monoclinic HfO2 (P21/c), La on Hf's site next to Nb on Hf's site, charge +2, spin 1, about C1 symmetry, nucleus: Hf with 7 O at 2.02 to 2.51 Å, 6.39 Å from the atom with the most spin by PBEsol on HSE06 geometries (remark: the isotropic part lacks core polarization) → A_iso(¹⁷⁷Hf) -6.98 MHz, dipolar ¹⁷⁷Hf hyperfine coupling constant T (A∥ = a_iso + 2T) -0.32 MHz
tetragonal (P42/nmc) ZrO2 with Sc on 12.5% of the cation sites and W on 6.25% of the cation sites, stress-free, one quasi-random Zr26Sc4W2O64 cell by r²SCAN+rVV10 → Bader charge of Sc (average) 2.14 e, Bader charge of Zr (average) 2.70 e, Bader charge of W (average) 3.14 e, Bader charge of O (average) -1.33 e
polar o-phase (Pca21) ZrO2 (001) film with 6 layers of metal ions and vacuum on both sides, polar c axis, 1 × 2 in-plane cell, 2 OH⁻/H⁺ pairs (OH⁻ added to the positive face, H⁺ to the negative face), Ce_Zr doping at 1 per 53 Å² cell, dopants in the middle layers by one-shot HSE06 on r²SCAN+rVV10 orbitals and geometries (remark: not checked against measurements; sensitive to the arrangement of H; the k-mesh can miss a band edge) → ionization energy I at the face with positive polarization charge 7.57 eV, IP (P⁻ surface) 6.44 eV, electron affinity (EA) on the face with positive polarisation charge 2.81 eV, electron affinity of the negative polar surface 1.68 eV, calculated electronic band gap (counting any surface states) 4.76 eV
free-standing rutile (P42/mnm) SnO2(100) slab with 6 cation layers, 2 O per face swapped for 2 F each, both faces, 2×1 cell of area 30 Å² by r²SCAN+rVV10 (remark: not checked against measurements) → tensile (+) or compressive (−) surface stress along the cell's 6.40 Å axis -1.21 N/m, tension-positive surface stress at right angles to the cell's 6.40 Å side 0.07 N/m, absolute shear surface stress along the 6.40 Å lattice vector 0.00 N/m